| Formula | Space group | Method | Result |
|---|---|---|---|
| Cs₃Ag₃As₂ | #166 | DFT (r2SCAN) | static dielectric constant 11.3 |
| KAcSnPbSe₄ | #119 | hybrid DFT (HSE06) | density 6.147 g/cm^3; ⟨dNN⟩ 3.089 Å; lattice parameter a 6.247 Å; lattice constant c 12.57 Å; mean nearest-neighbour (NN) distance of lead for a coordination number of 6 3.147 Å; mean nearest-neighbour (NN) distance of tin for a coordination number of 6 3.114 Å |